{"compound": "Al1 Ga1 Se3 Te1 Zn1", "space_group": "#1", "system": "temp. 600 K", "method": "r2SCAN+rVV10", "frequency at which the normalised accumulated lattice thermal conductivity reaches 50% [cm^-1]": 39, "frequency at which the normalised accumulated lattice thermal conductivity reaches 90% [cm^-1]": 75}